First-principles data

According to a mean-field microkinetic model on rev-vdW-DF2 (worse than guessing on published processes), thermal ALD of Rh on Rh(111) from Rh(EtCp)(cod), then N2O (doses: 10 Pa for 2 s then 100 Pa for 10 s, with 5 s purges, cod: 1,5-cyclooctadiene) (remark: this model missed its lab check; the model has no sink for the precursor's carbon, so any that stays limits growth; no growth of Rh, with solid C favoured; that may be false, as this functional puts deposition too far uphill) has a net growth per cycle of rhodium at a deposition temperature of 100 °C of 0.00 atoms/nm² and a net growth per cycle of rhodium at a deposition temperature of 200 °C of 0.00 atoms/nm².